Within GGA-PBE, a neutral As antisite on the Ga site in gallium monoarsenide (GaAs) (space group P-3m1) (calculated in a cell of 36 atoms) is found to have a density of states N(E) averaged over approximately E_F ± 0.4 eV of 0.465 states/eV per atom.
Cu replacing Au in beta-Ti3Au (substituted fraction x = 1/8) was studied in GGA-PBEsol, where its density of states N(E) averaged over approximately E_F ± 0.4 eV equals 1.115 states/eV per atom.
V5CrSi2 (space group P-4m2) was studied in r²SCAN, where its density of states N(E) averaged over approximately E_F ± 0.4 eV equals 1.064 states/eV per atom and its formation energy referenced to the Pm-3n phases of V3Si and Cr3Si equals -21.78 meV per atom.
A neutral W vacancy in vacancy-ordered double perovskite Rb2WCl6 (space group Fm-3m) (calculated in a cell of 36 atoms) was studied in GGA-PBE (remark: doubtful), where its density of states N(E) averaged over approximately E_F ± 0.4 eV equals 0.526 states/eV per atom.
Al replacing Cu (site 1 of 5) in MgCu5S6 (space group Cm) (doped with 20% aluminum) was studied in PBEsol+D3(BJ), where its density of states N(E) averaged over approximately E_F ± 0.4 eV equals 0.612 states/eV per atom.
A nanosheet of TaMoSe4 was studied in r²SCAN (remark: doubtful), where its density of states N(E) averaged over approximately E_F ± 0.4 eV equals 0.453 states/eV per atom.
A neutral Si antisite on the W site (next to 2 Ge and 8 Si) in ordered WGe0.75Si1.25 (space group Amm2) (calculated in a cell of 24 atoms) was studied in r2SCAN+SOC, where its density of states N(E) averaged over approximately E_F ± 0.4 eV equals 0.245 states/eV per atom.
Within RPBE, a neutral N vacancy (next to 2 Hf, 2 Ti and 2 Zr) in ordered Hf0.4Zr0.2Ti0.4N (space group C2/m) (calculated in a cell of 30 atoms) is found to have a density of states N(E) averaged over approximately E_F ± 0.4 eV of 0.409 states/eV per atom.
ordered ZrW0.5Mo0.5Al6 (space group Pmmm) was studied in LAK, where its density of states N(E) averaged over approximately E_F ± 0.4 eV equals 0.251 states/eV per atom.
Within rev-vdW-DF2, WTiTe4 (space group P-6m2) is found to have a density of states N(E) averaged over approximately E_F ± 0.4 eV of 0.441 states/eV per atom.
A neutral As vacancy in Ga2NAs (space group P3m1) (calculated in a cell of 36 atoms) was studied in GGA-PBE, where its density of states N(E) averaged over approximately E_F ± 0.4 eV equals 0.144 states/eV per atom.
Within r2SCAN+rVV10, ordered Zr0.5Ti0.5SeS (space group P3m1) is found to have a density of states N(E) averaged over approximately E_F ± 0.4 eV of 0.175 states/eV per atom.
niobium disilicide (NbSi2) (space group P3112) was studied in r²SCAN, where its density of states N(E) averaged over approximately E_F ± 0.4 eV equals 0.300 states/eV per atom.
Within GGA-PBEsol, NbTi3O8 (space group Pmm2) is found to have a density of states N(E) averaged over approximately E_F ± 0.4 eV of 0.484 states/eV per atom.
A neutral H interstitial defect in PtSSe (space group P-3m1) (calculated in a cell of 24 atoms) was studied in LAK, where its density of states N(E) averaged over approximately E_F ± 0.4 eV equals 0.167 states/eV per atom.
Within GGA-PBE, a neutral C vacancy in Zr4ZnGeC2 (space group P-6m2) (calculated in a cell of 32 atoms) is found to have a density of states N(E) averaged over approximately E_F ± 0.4 eV of 0.556 states/eV per atom.